r2SCAN on r2SCAN+rVV10 geometries predicts that a surface O atom (bonded to 3 Zr, and to P of the adsorbate; 0.6 Å below the adsorbate-free surface's top heavy atom) beside reacted PCl3 (split into ClP (on O) and 2 × Cl (on Zr)) on hydroxylated monoclinic ZrO2(-111) surface (4.5 bridging OH/nm²) (adsorbed at an areal density of 0.75/nm²) (remark: other products may be lower) has a Bader charge of O (ground state) of -1.49 e and a Bader charge of O (with the core hole, counting its charge) of -0.90 e.

r2SCAN on r2SCAN+rVV10 geometries gives a surface O atom (bonded to Hf, and to Mo of the adsorbate; 0.7 Å above the adsorbate-free surface's top heavy atom) beside reacted MoF6 (split into F5Mo (on O) and F (on Hf)) on aminated monoclinic HfO2(001) (bridging NH2: 3.8 nm⁻², bridging OH: 3.8 nm⁻²) (adsorbed at an areal density of 0.95/nm²) (remark: the surface is metastable, as it has a lower form; other products may be lower) a Bader charge of O (ground state) of -0.94 e.

DFT (r2SCAN) predicts that a hydrogen–gallium defect pair (H_i–Ga_Ti) in rutile titanium dioxide (in the q = 0 charge state) has a Bader charge of O (one atom 4.3 Å from the defect's centre) of -1.16 e and a Bader charge of O (one atom 4.7 Å from the defect's centre) of -1.17 e.

r2SCAN on r2SCAN+rVV10 geometries predicts that a surface O atom (bonded to Si, and to P of the adsorbate; 0.6 Å below the adsorbate-free surface's top heavy atom; one of 2 alike) beside the adsorbed product of the step O-H* + O-POCl2* → (O)2POCl* + HCl (earlier: POCl3 binds at O-H and loses Cl as HCl) on amorphous SiO2 surface at a coverage of 4.1 OH per nm² (adsorbed at an areal density of 0.69/nm²) (remark: one small patch, and a learned potential made the glass; the surface is metastable, as it has a lower form; the product may have lower forms) has a Bader charge of O (ground state) of -1.57 e, a Bader charge of O (with the core hole, counting its charge) of -0.89 e and a range of the initial-state O 1s shifts over the like atoms (highest less lowest) of 0.14 eV.

DFT (r2SCAN) predicts that a titanium–silicon defect pair (Ti_Hf–Si_Hf) in hafnium silicate (No. 141) (in the q = 0 charge state) has a Bader charge of O (mean over 2 atoms 2.8 Å from the defect's centre) of -1.46 e, a Bader charge of O (one atom 3.2 Å from the defect's centre, the lower in value of 2 sorts there) of -1.55 e, a Bader charge of O (one atom 3.2 Å from the defect's centre, the higher in value of 2 sorts there) of -1.47 e, a Bader charge of O (one atom 3.3 Å from the defect's centre) of -1.58 e, a Bader charge of Si (one atom 3.5 Å from the defect's centre) of 3.18 e and a Bader charge of O (one atom 3.5 Å from the defect's centre) of -1.58 e.

r2SCAN on r2SCAN+rVV10 geometries predicts that a surface O atom (bonded to 2 La, and to Si of the adsorbate; accepting an H bond from O; level with the adsorbate-free surface's top heavy atom) beside the adsorbed product of the step O-H* + SiH3(NiPr2) → O-SiH3* + HNiPr2 on La2O3(0001) (hexagonal, hydroxylated, 10.0 OH/nm²) (adsorbed at an areal density of 0.83/nm²) (remark: one of several forms of this termination; the surface is metastable, as it has a lower form; the product may have lower forms; a little less sure, as it converged slowly) has a Bader charge of O (with the core hole, counting its charge) of -0.90 e.

DFT (r2SCAN) predicts that a vacancy–scandium defect pair (Va_O–Sc_Hf) in HZO (No. 7) (polar orthorhombic phase, alternating Hf/Zr (001) layers, charge state -1, O site coordinated by 2 Hf (2.13–2.25 Å) and 2 Zr (2.13–2.26 Å)) (remark: the vacancy's electrons may be shared out unevenly) has a Bader charge of O (one atom 2.0 Å from the defect's centre) of -1.36 e, a Bader charge of O (mean over 2 atoms 2.1 Å from the defect's centre) of -1.35 e, a Bader charge of Zr (one atom 2.7 Å from the defect's centre) of 2.42 e, a Bader charge of Hf (one atom 2.7 Å from the defect's centre) of 2.11 e, a Bader charge of O (mean over 2 atoms 2.9 Å from the defect's centre) of -1.33 e and a Bader charge of Zr (one atom 2.9 Å from the defect's centre) of 2.31 e.

DFT (r2SCAN) predicts that a copper-for-aluminum substitution in rhombohedral lanthanum aluminate (No. 167) (charge -2, atom: O with 1 Al at 1.80 Å, 1 Cu at 2.08 Å and 4 La at 2.40 to 2.88 Å, 2.1 Å from the defect) has a Bader charge of O (ground state) of -1.47 e and a change in the Bader charge of O (from the perfect crystal) of 0.09 e.

r2SCAN on r2SCAN+rVV10 geometries gives a surface O atom (bonded to 3 Zn, and to Ti of the adsorbate; 1.1 Å below the adsorbate-free surface's top heavy atom; one of 3 alike) beside the adsorbed product of the step TiCl3* → TiCl2* + Cl* (earlier: TiCl4 dissociates at its bond to Cl) on adsorbate-free wurtzite-type ZnO(10-10) (adsorbed at an areal density of 0.75/nm²) (remark: the product may have lower forms) a Bader charge of O (ground state) of -1.26 e, a Bader charge of O (with the core hole, counting its charge) of -0.81 e and a range of the initial-state O 1s shifts over the like atoms (highest less lowest) of 0.39 eV.

DFT (r2SCAN) predicts that a lithium-for-magnesium substitution in rock-salt magnesium oxide (charge -1, atom: O with 5 Mg at 2.04 to 2.07 Å and 1 Li at 2.16 Å, 2.2 Å from the defect) has a Bader charge of O (ground state) of -1.66 e and a change in the Bader charge of O (from the perfect crystal) of 0.01 e.

r2SCAN on r2SCAN+rVV10 geometries gives a surface O atom (bonded to Ga, and to Zr of the adsorbate; 1.1 Å above the adsorbate-free surface's top heavy atom) beside reacted ZrCl4 (split into Cl3Zr (on Ga and O) and Cl (on Ga)) on bare (010) β-Ga2O3 (adsorbed at an areal density of 0.73/nm²) (remark: the surface is metastable, as it has a lower form; other products may be lower) a Bader charge of O (ground state) of -1.17 e and a Bader charge of O (with the core hole, counting its charge) of -0.72 e.

DFT (r2SCAN) gives an yttrium–germanium defect pair (Y_Al–Ge_Al) in sapphire (alumina) (charge -1, atom: O with 2 Al at 1.80 to 1.92 Å, 1 Y at 2.05 Å and 1 Ge at 2.16 Å, 2.0 Å from the defect) a Bader charge of O (ground state) of -1.53 e and a change in the Bader charge of O (from the perfect crystal) of 0.15 e.